yttrium iridium iodide Y6IrI10 (P-1), (0 1 0)-oriented surface, I-terminated, with I and Y beneath, from the bulk band edges
functional: r2SCAN+rVV10
ionisation energy: 4.0 eV

InV2O6 (P-1), (010) surface, ending in O over V, from the bulk band edges
functional: hybrid DFT (HSE06)
ionisation energy: 6.5 eV

(0 1 1)-oriented BaIn2Te2S2 surface (Cccm), Te-terminated, with S beneath, from the bulk band edges
functional: r2SCAN+rVV10
ionisation energy: 5.9 eV

lithium palladium gallium fluoride LiPdGaF6 (P-31c), (0001)-oriented surface, terminated by a half-occupied layer of Pd, with 3 F beneath, from the bulk band edges
functional: DFT (r2SCAN)
ionisation energy: 8.6 eV

(2 1 0)-oriented ordered Ba0.25Sr0.75O surface (Pm-3m), BaSrO2-terminated, with Sr2O2 beneath, from the bulk band edges
functional: DFT (r2SCAN)
ionisation energy: 3.3 eV

(0 1 0)-oriented CsTmSiS4 surface (P212121), terminated by a half-occupied layer of S, with S beneath, from the bulk band edges
functional: hybrid DFT (HSE06)
remark: 4f levels left out
ionisation energy: 6.6 eV

wurtzite GaAs (P63mc), (10-10) surface, ending in GaAs over GaAs, from the bulk band edges
functional: DFT (r2SCAN)
ionisation energy: 5.0 eV
observed: GaAs (F-43m): ionisation energy = 5.5 eV (photoemission threshold)

barium indium ruthenium oxide Ba2InRuO6 (P-3m1), (10-10)-oriented surface, terminated by BaO (out of Ba2InRuO), with 2 O, BaInRu (out of Ba2InRuO) and O beneath, from the bulk band edges
functional: DFT (r2SCAN)
ionisation energy: 3.8 eV

(1 0 1)-oriented orthorhombic WO3 surface (Pbcn), terminated by 0.5 W (out of WO), with W0.5O (out of WO), 2 O, 2 O, WO, WO and 2 O beneath, from the bulk band edges
functional: hybrid DFT (HSE06)
ionisation energy: 9.3 eV

(0 0 1)-oriented C10H8Br4CdN2 surface (P21/c), H-terminated, with H beneath, from the bulk band edges
functional: hybrid DFT (HSE06)
ionisation energy: 6.5 eV

(0 0 1)-oriented Ba2Bi2O2S3 surface (C2/m), terminated by a half-occupied layer of S, with Bi beneath, from the bulk band edges
functional: r2SCAN+rVV10
ionisation energy: 5.2 eV

barium antimonide Ba5Sb4 (Cmce), (1 0 0)-oriented surface, Sb-terminated, with 2 Ba beneath, from the bulk band edges
functional: r2SCAN+rVV10
ionisation energy: 4.3 eV

bismuth scandium selenide Bi3ScSe6 (P21/m), (1 0 0)-oriented surface, Bi-terminated, with Se beneath, from the bulk band edges
functional: r2SCAN+rVV10
ionisation energy: 4.9 eV

(0 1 0)-oriented BaMnP2O7 surface (P-1), terminated by 2 O, with Mn beneath, from the bulk band edges
functional: hybrid DFT (HSE06)
ionisation energy: 6.8 eV

(1 1 0)-oriented inverse spinel Zn2SnO4 surface (Imma), terminated by a half-occupied layer of Zn, with ZnSnO4 beneath, from the bulk band edges
functional: DFT (r2SCAN)
ionisation energy: 6.1 eV
observed: Zn2SnO4 (Fd-3m): ionisation energy = 7.94 eV

Ba2GdCl7 (P21/c), (102) surface, ending in 2 Cl over Cl, from the bulk band edges
functional: r2SCAN+rVV10
ionisation energy: 7.7 eV

gadolinium aluminum oxide GdAl22O34 (P-1), (0 0 1)-oriented surface, terminated by a half-occupied layer of GdO2, with 2 Al beneath, from the bulk band edges
functional: hybrid DFT (HSE06)
ionisation energy: 3.4 eV

(0 0 1)-oriented ordered Mg0.2Hg0.8S surface (I-4m2), terminated by a half-occupied layer of Hg, with S, Hg, S, Hg, S and Hg beneath, from the bulk band edges
functional: r2SCAN+rVV10
ionisation energy: 5.7 eV

(10-12)-oriented Sc2O2S surface (P63/mmc), Sc-terminated, with O beneath, from the bulk band edges
functional: DFT (r2SCAN)
ionisation energy: 4.2 eV

(1 0 0)-oriented xenotime-type LuAsO4 surface, O-terminated, with LuAsO2 beneath, from the bulk band edges
functional: hybrid DFT (HSE06)
ionisation energy: 9.2 eV

SrCuO2(O2) (P-1), (0 1 1)-oriented surface, O-terminated, with SrO beneath, from the bulk band edges
functional: DFT (r2SCAN)
ionisation energy: 5.5 eV

(1 0 0)-oriented InP4N7 surface (Pmn21), InN-terminated, with P beneath, from the bulk band edges
functional: hybrid DFT (HSE06)
ionisation energy: 4.9 eV

SrBPO5 (P3121), (10-10) surface, ending in O (out of SrPO) over O, SrP (out of SrPO) and O, from the bulk band edges
functional: DFT (r2SCAN)
ionisation energy: 7.4 eV

(10-11)-oriented calcite-type FeBO3 surface, terminated by a half-occupied layer of Fe, with O beneath, from the bulk band edges
functional: hybrid DFT (HSE06)
ionisation energy: 8.8 eV

vanadium oxide V2O3 (Iba2), (0 1 1)-oriented surface, VO2-terminated, with V2O2 beneath, from the bulk band edges
functional: hybrid DFT (HSE06)
ionisation energy: 5.1 eV

MgZnSnF6 (P312), (10-10) surface, ending in half a plane of SnF2 over Zn, from the bulk band edges
functional: hybrid DFT (HSE06)
ionisation energy: 6.8 eV

(2 1 1)-oriented quadruple perovskite ErCu3Fe4O12 surface, O-terminated, with CuFe (out of ErCuFe2O2) and O beneath, from the bulk band edges
functional: r2SCAN+U
remark: 4f levels left out
ionisation energy: 6.7 eV

(0 0 1)-oriented ordered Mg0.2Hg0.8Te surface (I-4m2), terminated by a half-occupied layer of Hg, with Te and Mg beneath, from the bulk band edges
functional: hybrid DFT (HSE06)
ionisation energy: 5.4 eV

(0 0 1)-oriented Ba2SnS3F2 surface (Pnma), terminated by 2 S, with a half-occupied layer of Ba and S beneath, from the bulk band edges
functional: hybrid DFT (HSE06)
ionisation energy: 5.5 eV

(1 0 0)-oriented L21 Ru2TiSn surface, terminated by a half-occupied layer of Ru, with TiSn beneath, from the bulk band edges
functional: DFT (r2SCAN)
ionisation energy: 3.1 eV

indium aluminum oxide InAlO3 (P63/mmc), (10-12)-oriented surface, terminated by a half-occupied layer of O, with AlO beneath, from the bulk band edges
functional: DFT (r2SCAN)
ionisation energy: 8.1 eV

(0001)-oriented SrMnSeO6 surface (P312), terminated by a half-occupied layer of Sr, with 3 O beneath, from the bulk band edges
functional: hybrid DFT (HSE06)
ionisation energy: 4.7 eV